| Crystal | Space group | Theory | Bulk elastic modulus [GPa] |
|---|---|---|---|
| In4GeBi2Te | I-42m | DFT-PBEsol | 38 |
| Cs$_2$NiIClBr$_2$ | Pm, no. 6 | DFT-PBEsol | 10 |